A neutral O vacancy (site 1 of 5) in TaNbO5 (Immm) (42-atom cell, from the pure elements) was studied in PBE, where its defect formation energy equals 4.89 eV.